First-principles data

When the (11-20) surface of HgGaSbTe (space group R3m) (4.4 Å film) is calculated with HSE06, the conduction band minimum below the vacuum level is 3.6 eV. We ran HSE06 on a (100) slab of FeSb2O6 (thickness of about 9 Å, with substitution of the outermost O by S) and found that its conduction band minimum below the vacuum level is 5.3 eV. We ran MS-PBEl on a sheet of Te2As2S (space group R-3m) (2 layers) and found that its conduction band minimum below the vacuum level is 3.9 eV. We ran r²SCAN on the RbMgSbBr6 (11-20) surface (space group P312, no. 149) (3.5 Å thick) (remark: doubtful: the cell's symmetry or starting geometry may have kept it from a lower structure) and found that its conduction band minimum below the vacuum level is 4.2 eV. When the SrO3 (100) surface (space group Aea2, no. 41) (11.7 Å thick) is calculated with mBEEF, the conduction band minimum below the vacuum level is 1.3 eV. When the (11-20) surface of BaGaSnH (space group P3m1) (9.0 Å film) is calculated with HSE06, the conduction band minimum below the vacuum level is 3.2 eV. We ran GGA-PBEsol on the (010) surface of BaAsF (space group C2/m) (6.7 Å film) and found that its conduction band minimum below the vacuum level is 2.4 eV. We ran GGA-PBEsol on the CmCl3 (0001) surface (space group P6_3/m, no. 176) (4.1 Å thick) and found that its conduction band minimum below the vacuum level is 4.7 eV. We ran GGA-PBEsol on a 2D slab of ZrSHCl (space group R3m, no. 160) (2 ML) (remark: doubtful) and found that its conduction band minimum below the vacuum level is 5.9 eV. When the AgZn2AlSe4 (100) surface (space group I-42m, no. 121) (5.8 Å thick) is calculated with HSE06, the conduction band minimum below the vacuum level is 4.0 eV. We ran GGA-PBEsol on the (010) surface of LaY3S6 (space group P21/m) (4.0 Å film) and found that its conduction band minimum below the vacuum level is 3.6 eV. We ran GGA-PBEsol on the (001) surface of NdSF (space group P4/nmm) (6.8 Å film) and found that its conduction band minimum below the vacuum level is 5.5 eV.